crystal & symmetry & system & theory & remark & result \\
\hline
tetragonal Ti$_2$PdCu$_2$ & #129 & (110) surface plane, film 4.5 angstroms in thickness & DFT (r2SCAN) & - & γ$_{surf}$ 1.78 J m-2 \\
tetragonal MnFe$_7$ & #139 & - & DFT (PBEsol) & - & c$_{13}$ 182.4 GPa; c$_{33}$ 329.7 GPa; c$_{44}$ 154.0 GPa; maximum atom-resolved spin moment 2.301 Bohr magnetons; ν$_{VRH}$ 0.292; polycrystalline longitudinal sound velocity 6.678 km s⁻¹ \\
hexagonal Ti$_2$CSi & #194 & tin-for-silicon substitution ($\mathrm{Sn_{Si}}$), site fraction 1/8 & DFT (LDA) & doubtful: it includes the strain energy of another functional's geometry & substitution energy 0.61 eV \\
trigonal ordered Ta$_{0.25}$Nb$_{1.75}$N & #156 & oxygen-for-nitrogen substitution ($\mathrm{O_{N}}$) (site 2 of 4), site fraction 1/16 & DFT (r2SCAN) & - & substitution energy -0.37 eV \\
orthorhombic WPd$_3$ & #59 & (100) surface plane, film 6.8 angstroms in thickness & MS-PBEl & doubtful: it includes the strain energy of another functional's geometry & γ$_{surf}$ 2.01 J m-2 \\
tetragonal TiNbSi$_2$As$_2$ & #99 & neutral silicon vacancy defect ($\mathrm{Vac_{Si}}$), 24-atom supercell & TM & - & electronic DOS in a window of about ±0.4 eV centered on the Fermi energy 0.381 states/eV per atom \\
cubic Pt$_3$RhAl$_4$ & #229 & - & MACE-MPA-0 (machine-learned potential) & - & cell volume per atom 14.4 Å³ per atom \\
trigonal Pb$_3$Ga$_3$Ge$_2$SbO$_{14}$ & #150 & neutral gallium vacancy defect ($\mathrm{Vac_{Ga}}$), 46 atoms per supercell, pure elements as reference & DFT (PBEsol) & - & ΔE$_f$ 8.06 eV \\
orthorhombic Y$_3$Sc$_4$N$_7$ & #44 & carbon-for-nitrogen substitution ($\mathrm{C_{N}}$) (site 3 of 7), site fraction 1/14 & DFT (r2SCAN) & - & unit cell dimension a 3.311 Å; b-axis length 4.717 Å; c 23.19 Å; mean dopant–neighbour distance over the 6 closest atoms 2.329 Å; relative change in mean atomic volume 0.871 % \\
L12 Pt$_3$Ag & #221 & - & BLYP & - & electronic DOS in a window of about ±0.4 eV centered on the Fermi energy 0.862 states/eV per atom \\
NiV2S4 & C2/m & (010) surface, 7.9 Å film & DFT (PBEsol) & - & work function φ 5.10 eV \\
cubic ZrFeRhGa & #216 & - & r2SCAN+SOC & - & electronic DOS in a window of about ±0.2 eV centered on the Fermi energy 0.105 states/eV per atom \\
tetragonal RuIr$_2$Co & #139 & - & DFT (r2SCAN) & - & computed band-gap energy 0.00 eV \\
monoclinic Cr$_2$TiO$_4$ & #15 & - & DFT (r2SCAN) & - & unit cell dimension a 8.088 Å; b-axis length 8.039 Å; c 6.720 Å \\
Hf2Ta3V2C7 & R3m & - & DFT (r2SCAN) & - & unit cell dimension a 3.149 Å; c 53.16 Å \\
hexagonal HfV$_2$B$_6$ & #191 & (10$\bar{1}$0) surface plane, film 13.7 angstroms in thickness & SevenNet-l3i5 (machine-learned potential) & - & γ$_{surf}$ 2.83 J m-2 \\